crystal & space group & theory & remark & E_form [eV atom⁻¹] \\
\hline
Fe3RuPt8 & C2/m & AM05 & not the ground state; doubtful: it includes the strain energy of another functional's geometry & -0.14 \\
V4CoZn & P4/mmm & hybrid DFT (HSE06) & doubtful: the reference from which the result counts may be unsound & 0.06 \\
HgSbS3 & Cmc2_1 & r2SCAN+D3(BJ) & - & -0.21 \\
barium aluminum niobate & Fm-3m & DFT (PBEsol) & - & -3.06 \\
SrSn2Bi & P4/mmm & vdW-DF3-opt1 & - & -0.49 \\
Fr2CdTe2 & Ibam & r2SCAN+D3(BJ)-ATM & doubtful: it includes the strain energy of another functional's geometry & -1.04 \\
Hf4PtPd & P4/mmm & MACE-MPA-0 (machine-learned potential) & - & -0.65 \\
CaMgAuAl & Cmc21 & r2SCAN-L & doubtful: it includes the strain energy of another functional's geometry & -0.52 \\